DFT results

At the r²SCAN level, a (20$\bar{2}$1)-oriented Mo$_{4}$N$_{3}$ surface (P6$_{3}$/mmc) shows a γ$_{surf}$ of 2.47 J m-2.